Computed values

crystal	symmetry	case	method	remark	result
wurtzite-derived Mg2PN3	-	Co substituting for P (Co_P), 1 in 6	DSH	-	calculated E_gap (HOMO-LUMO) 3.380 eV
delafossite CuYO2	No. 166	Co substituting for Cu (Co_Cu), 1 in 7	DFT (r2SCAN)	-	energy of substitution 0.3 eV
Zn2SeTe	I-42d	-	SG4	-	formation energy from the elements -0.5 eV atom⁻¹
In5Al3Sb8	Pm	-	hybrid DFT (HSE06)	-	calculated widest DOS gap near the Fermi level E_F 0.886 eV; calculated E_gap (HOMO-LUMO) 0.886 eV
Al3Fe8Sc	No. 156	neutral Al vacancy (V_Al) (next to 4 Al and 12 Fe), 36-atom cell	PBEsol+DMFT	-	largest screened d-shell local moment in the paramagnetic phase 1.472 μB; largest instantaneous d-shell moment m_inst 2.212 μB
AlB2-type hafnium diboride	-	Al substituting for Hf (Al_Hf), 25% Al	HSE03	-	density of states N(E) averaged over approximately E_F ± 0.4 eV 0.101 states/eV per atom
SiBiSe3	No. 148	In substituting for Si (In_Si), 1 in 6	HSE06+D3(BJ)	doubtful	net spin magnetisation per cell 0.500 μB; highest spin magnetic moment among all atomic sites 0.051 μB
BaGeAs	No. 187	-	r2SCAN-L	doubtful: it includes the strain energy of another functional's geometry	formation energy from the elements -0.7 eV atom⁻¹
barium metaniobate	No. 55	-	SevenNet-0 (machine-learned potential)	-	formation energy from the elements -2.8 eV atom⁻¹
PtSnO4	-	isolated sheet	HSEsol	-	IP 8.6 eV
LaRuCo2	R3m	(11-20) surface, 6.2 Å film	DFT (r2SCAN)	-	average distance from each atom to its closest neighbor 2.444 Å; separation of the film's two opposite outermost atomic planes 4.569 Å; shortest nearest-neighbor distance 2.366 Å
SnCo3Nb2	-	slab model of the (10-10) surface, about 9 Å thick (on the ordered crystal's own axes), with Ni for the outermost Co	HSE03+SOC	-	density of states N(E) averaged over approximately E_F ± 0.2 eV 0.676 states/eV per atom